KAgO2 (C2/c) by SevenNet-l3i5 (machine-learned potential) => energy per atom referenced to the Pmmm structure -4.93 meV per atom